Calculated properties

compound & space group & case & method & remark & result & lab value \\
\hline
33R-SiC & - & +1% biaxial strain in the (11-20) plane & HSE06 & - & computed smallest direct gap 4.071 eV & unstrained SiC (3C, F-43m): smallest direct gap 6.0 eV (298 K) \\
Sn3S2Se & Immm & on the lattice of Pb3S2Se & WC & - & computed band gap 0.00 eV & - \\
BaCaSnBi & Pmmm & - & r2SCAN+SOC & - & density of states within about 0.4 eV of the Fermi level 0.482 states/eV per atom & - \\
Se1 Te2 & #160 & at 1 GPa & PET-MAD-S 1.6+D3(BJ) (machine-learned potential) & - & lowest optical phonon at the zone centre (negative if imaginary) 82.56 cm⁻¹; mean lattice thermal conductivity at 300 K 2.617 W/(m K); lattice thermal conductivity across the c axis at 300 K 3.264 W/(m K); lattice thermal conductivity along the c axis at 300 K 1.321 W/(m K); mean lattice thermal conductivity at 300 K with a single isotope of each element 2.636 W/(m K) & - \\
Sr2CaPbTe4 & P2/m & +1.5% uniaxial strain along [001] & LAK & - & computed smallest direct gap 2.588 eV & - \\
GaPOTeSe2 & P1 & - & PBEsol & - & lowest optical phonon at the zone centre (negative if imaginary) 44.86 cm⁻¹; mean electronic relative permittivity 7.813; long-wavelength refractive index (mean over directions) 2.795 & - \\
strontiofluorite (SrF$_{2}$) & - & - & PBEsol & - & bulk modulus 74 GPa & bulk modulus 69.44 GPa (fluorite, 295 K, isothermal, ultrasonic pulse) \\
antifluorite Mg$_{2}$C & - & - & vdW-DF-cx & - & volume 13.8 Å³/atom & - \\
MgMn2HgTe4 & Pm & - & PBEsol & not the ground state & computed band gap 0.00 eV & - \\
Bi1 O1 Te1 & #139 & - & PBEsol & - & computed band gap 0.00 eV & - \\
Lu2 Sn1 & #194 & - & optB88-vdW & - & density of states within about 0.2 eV of the Fermi level 1.278 states/eV per atom & - \\
zinc blende CdS & - & -0.5% biaxial strain in the (110) plane & Stillinger-Weber (force field) & - & energy relative to the unstrained cell 0.522 meV/atom; mean in-plane stress, positive in tension -0.677 GPa & - \\
In4Ga2NPSb4 & Pmm2 & - & r2SCAN & - & energy of formation -0.07 eV/atom & - \\
Al1 Si1 Te3 & #12 & - & evGW@r2SCAN & - & computed band gap 1.94 eV & - \\
tetragonal BaTiO$_{3}$ & #99 & -2.4% biaxial strain in the (110) plane & PBEsol & - & energy relative to the unstrained cell 13.90 meV/atom; mean in-plane stress, positive in tension -7.712 GPa & - \\
CrB-type YGe & - & - & MS-B86bl & - & energy of formation -0.95 eV/atom & - \\